At the r²SCAN+D4 level, the (010) surface of Mg2Zn3Al2 in C2/m (10.2 Å film) shows a surface energy of 1.07 J/m².

At the PET-OMat-S+D3(BJ) (machine-learned potential) level, CuAgZn$_{4}$Al$_{2}$Se$_{8}$ in Cm shows a formation energy of -0.57 eV per atom.

According to HSE, a substitutional hafnium impurity at the vanadium site in Ag$_{2}$VAsO$_{6}$ in P-1 (1 in 4) (remark: doubtful: it includes the strain energy of another functional's geometry) has a substitution energy of -1.19 eV.

At the GGA-PBEsol level, Zr$_{2}$B(11-20) in R3m (4.8 Å film) (remark: doubtful: the cells may differ in a second way, such as a distortion that only some of them made, so their differences needn't come from the stated change) shows a surface energy of 2.20 J/m².

At the Stillinger-Weber (force field) level, Cd$_{2}$ZnSeTe$_{2}$ in Cm shows a shear modulus (Hill average) of 23.80 GPa, a Young's modulus (Hill average) of 61.80 GPa, a Poisson's ratio (Hill average) of 0.298, a longitudinal speed of sound in a polycrystal of 3.783 km/s, a transverse speed of sound in a polycrystal of 2.029 km/s and an elastic Debye temperature of 217.4 K.

At the r²SCAN level, La$_{2}$AuGe in P2$_{1}$/m shows a lattice constant a of 6.152 Å, a lattice constant b of 4.506 Å and a lattice constant c of 8.609 Å.

According to GGA-PBEsol, a substitutional titanium impurity at the tantalum site (next to 4 As and 2 P) in Ta$_{3}$Nb$_{3}$AsP$_{5}$ in P1 (1 in 12) has a lattice constant a of 3.332 Å, a lattice constant b of 3.334 Å, a lattice constant c of 17.16 Å, a mean distance from the doped site to its 6 nearest neighbours of 2.519 Å and a change in volume per atom of -0.123 %.

According to HSE, Nb$_{3}$MoCoNiCu$_{2}$ in Pmm2 has a calculated band gap of 0.00 eV.

According to WC, Te substituting for S (next to 3 Sn) in a sheet of TaSn2S4Se2 (1 in 12) (remark: doubtful: it includes the strain energy of another functional's geometry) has a substitution energy of 0.67 eV.

According to GGA-PBEsol, Ta$_{3}$W$_{2}$Mo(110) in P4/mmm (6.8 Å film) has a calculated band gap of 0.00 eV.

At the BEEF-vdW level, a substitutional arsenic impurity at the iridium site in B2 IrAl (1 in 16) shows a density of states within about 0.4 eV of the Fermi level of 0.333 states/eV per atom.

According to DFT-LDA, LaGa$_{2}$Si$_{2}$ in P-3m1 has a density of states within about 0.2 eV of the Fermi level of 0.381 states/eV per atom.

According to GGA-PBEsol, neutral scandium on the tin site (5-fold site) in Ba$_{2}$ScPd$_{4}$Sn$_{3}$ in P-4m2 (30-atom cell) has a density of states within about 0.4 eV of the Fermi level of 0.638 states/eV per atom.

At the rev-vdW-DF2 level, Zr3IrGa5 in P31m shows a density of states within about 0.4 eV of the Fermi level of 0.428 states/eV per atom.

According to HSE, Ca$_{3}$Ni$_{4}$In$_{4}$(001) in I-43m (7.7 Å film) has a work function of 4.00 eV.

According to PET-OMat-S (machine-learned potential), FeIr$_{3}$Zn$_{2}$ in Cmmm has a shear modulus (Hill average) of 82.02 GPa, a Young's modulus (Hill average) of 217.6 GPa, a Poisson's ratio (Hill average) of 0.327, a longitudinal speed of sound in a polycrystal of 4.561 km/s, a transverse speed of sound in a polycrystal of 2.315 km/s and an elastic Debye temperature of 322.0 K.

At the GGA-PBEsol level, Mn$_{2}$CuAs$_{2}$O$_{8}$ in P-1 shows a calculated band gap of 0.00 eV.

At the r²SCAN level, Sc2Cu3AgAl6 in P-6m2 shows a formation energy of -0.34 eV per atom.

At the GGA-PBEsol level, CsRb$_{3}$Pd$_{2}$H$_{8}$ in P-4 shows a shear modulus (Hill average) of 6.09 GPa, a Young's modulus (Hill average) of 16.00 GPa, a highest zone-centre vibration of the computed cell of 1857 cm⁻¹, an energy of mixing from Cs2PdH4 and Rb2PdH4 in the P42/mnm structure of 2.352 meV/atom, a Poisson's ratio (Hill average) of 0.314 and a longitudinal speed of sound in a polycrystal of 2.554 km/s.

According to GGA-PBEsol, Ti$_{2}$In in P6$_{3}$/mmc has a lowest optical phonon at the zone centre (negative if imaginary) of 46.87 cm⁻¹.

According to HSE, a neutral Ir-on-Zr antisite in Zr4MoIr3 in I4/mmm (32-atom cell) has a density of states within about 0.4 eV of the Fermi level of 0.397 states/eV per atom.

At the HSE level, Hf$_{2}$VSi$_{2}$Ge in Cmmm shows a volume of 16.3 Å³ per atom.

At the r²SCAN level, ThSiSe in I4/mmm (remark: doubtful) shows a density of states within about 0.4 eV of the Fermi level of 0.159 states/eV per atom.

At the HSE level, a substitutional yttrium impurity at the tungsten site (6-fold site) in triclinic La$_{2}$W$_{2}$O$_{9}$ (1 in 4) shows a substitution energy of 4.55 eV.